Computed values

## Ca2ZnO3 [Immm, No. 71]
MACE-MPA-0 (machine-learned potential) results
compression modulus: 117 GPa

## W2Mn4GeSi [P4/mmm]
r2SCAN results
compression modulus: 275 GPa

## ScV2B6 [P6/mmm, No. 191], P6/mmm order with 42% unlike pairs
PET-OMat-S (machine-learned potential) results
compression modulus: 237 GPa

## ScCu [Pm-3m], on the lattice of ScAg
PET-OMAD-S (machine-learned potential) results
compression modulus: 51 GPa